Calculated properties

We ran PBEsol ΔSCF on r2SCAN+rVV10 geometries on an N atom (in C2H6NSn; bonded to 2 C and Sn) of reacted Sn(NMe2)4 (split into C2H6NSn (on Si and Ti), 2 × C2H6N (on Ti) and C2H6N (on Si)) on clean C54-TiSi2(001) (at a coverage of 0.64/nm²) (remark: not checked against measurements; the thin slab distorts; the surface is metastable, as it has a lower form; other products may be lower) and found that its ΔBE(N 1s) relative to N bound to 2 C and Sn in TDMASn vapor after adding the pre-adsorption work function φ is -1.75 eV. When gaseous POCl3 (name: phosphoryl chloride) is calculated with binary-encounter-Bethe (BEB) theory on Hartree-Fock orbitals with an ωB97M-V threshold (remark: not checked against measurements), the total electron-impact ionization cross section at 100 eV is 11.9 Å², the total electron-impact ionization cross section at 200 eV is 9.59 Å², the total electron-impact ionization cross section at 500 eV is 5.65 Å² and the total electron-impact ionization cross section at 1000 eV is 3.43 Å². We ran rev-vdW-DF2//PBE0-D3(BJ) on the gas-phase reaction Ru(dmpd)2 → Ru(dmpd) + dmpd (dmpd: 2,4-dimethylpentadienyl) (remark: not checked against measurements) and found that its enthalpy of reaction at 298 K is 444.0 kJ/mol. When the initial uptake of (1-ethyl-1,4-cyclohexadiene)(ethylbenzene)ruthenium with no inhibitor on Cu2O(100) with 5.6 bridging OH per nm² (a model of copper's native oxide) versus amorphous SiO2 with 4.1 OH per nm² (precursor at 10 Pa) is calculated with transition-state theory on HSE06-D3(BJ)//r2SCAN+rVV10 (no better than guessing on published processes) (remark: r2SCAN+rVV10 missed its lab check on sticking probabilities; first steps on ideal surfaces, not a film's selectivity; one patch of a glass that a learned potential made; the limits are for a further step that takes 1 s or no time; the reference surface relaxed to a lower form; the slab has a lower form; this approach missed its lab check on selectivity; uptake on SiO2 is rough; uptake on oxidised Cu may be too low), the lower bound on log10 of the oxidized Cu:SiO2 uptake-rate ratio at 150 °C is -17.6, the lower bound on log10 of the oxidized Cu:SiO2 uptake-rate ratio at 250 °C is -17.8, the lower bound on log10 of the oxidized Cu:SiO2 uptake-rate ratio at 350 °C is -15.5, the upper limit of lg(R_Cu,ox/R_SiO2) at T = 150 °C is 5.1, the upper limit of lg(R_Cu,ox/R_SiO2) at T = 250 °C is -2.6 and the upper limit of lg(R_Cu,ox/R_SiO2) at T = 350 °C is -1.0. We ran DFT (r2SCAN) on an In atom (with a share of the trapped electrons; neighbours O at 2.18, 2.19, 2.21, 2.24 and 2.40 Å; nearest metal In at 2.81 Å; 5.38 Å from the defect) at interstitial H (charge -1; as a hydroxyl; nearest metals Zn at 2.2 Å, Zn at 2.3 Å, Ga at 2.4 Å, In at 2.7 Å and In at 3.0 Å) in glassy InGaZnO4 (remark: a learned potential made the glass; it may ionize in a larger cell; metals trap two of the electrons, and in HSE06 such forms are almost never as stable as charge +1; includes a lasting rearrangement of the glass) and found that its ns(defect) − ns(no defect) within the same atom's sphere is 0.10. We ran r2SCAN + T-matrix and Boltzmann transport on a Zn_{i} center in diamond cubic silicon (with 1 × 10²⁰ cm⁻³ of charge-neutral defects) (remark: this method missed its lab check) and found that its reduction in lattice thermal conductivity at room temperature is 54 % and its 1/κ_defective − 1/κ_pristine at room temperature is 7.1 m K/kW. When an As_{i} center in rhombohedral ordered PbZr0.5Ti0.5O3 [R3m, rhombohedral] (at the chemical-potential limit giving the lowest formation energy, Δμ(As) = -0.07 eV (elemental reference)) is calculated with r2SCAN with HSE06 band edges (remark: a lower state may be missing; the guest may have taken a host atom's site; not checked against measurements), the defect formation energy of the -3 charge state for EF at the valence band edge is 12.93 eV. When CH3CH(CH2)CH3 transfer from adsorbed Al(CH3CH(CH2)CH3)2F to the Al-terminated Al3Ti(110) surface to leave adsorbed Al(CH3CH(CH2)CH3)F is calculated with r2SCAN+rVV10//rev-vdW-DF2 (remark: the same calculation in rev-vdW-DF2 missed its lab check), the activation barrier relative to the adsorbed reactant is 0.24 eV and the ETS relative to the gas-phase reactant is -1.55 eV. When one K atom on free-standing graphene with a six-atom hole (one ring) whose 6 rim atoms are replaced by N is calculated with r2SCAN+rVV10 (remark: this method missed its lab check), the −ΔE_ads at the most stable site, relative to the free atom is 4.88 eV, the most favourable site energy per K atom relative to bulk K is -3.96 eV and the energy relative to an adatom on the pristine sheet at its deepest site is -3.42 eV. We ran r2SCAN-D4//ωB97X-D3(BJ) on the gas-phase dissociative ionization e⁻ + TiCl(OEt) → Ti(OEt) + Cl⁺ + 2 e⁻ (remark: not checked against measurements; a ground state's spin is unsure) and found that its thermochemical threshold at 0 K is 18.33 eV. We ran r2SCAN + T-matrix and Boltzmann transport on a Be_{Mg} center in B1 magnesium oxide (RTA at T = 300 K, 1×10²⁰ cm⁻³ neutral defects, Be displaced from the lattice site after relaxation) (remark: this method missed its lab check) and found that its vibrational frequency below which modes carry 50% of the phonon heat flux is 5.6 THz and its cutoff phonon mean free path for 50% accumulation of κ_lat is 32 nm. We ran HSE06-D3(BJ)//r2SCAN+rVV10 on the reaction O-H* + MoO2Cl2 → O-MoO2Cl* + HCl at a full inhibitor layer of iodoethane (bound by EtI + H* → C2H5* + HI; 4.5 per nm²) on amorphous Al2O3 with 7.2 OH per nm² (1.11 nm² cell) (remark: not checked against measurements; one patch of a glass that a learned potential made; the slab has a lower form) and found that its reaction energy to the adsorbed products, relative to the separated reactants is -0.54 eV.